DFT results

r²SCAN run on Sc2In2AlGa2N7 (Cm, monoclinic) (remark: doubtful: the cell and its end members may not have kept one structure) finished: energy of mixing from Sc2In2Ga3N7 and Sc2In2Al3N7 in the Cm structure = 2.069 meV/atom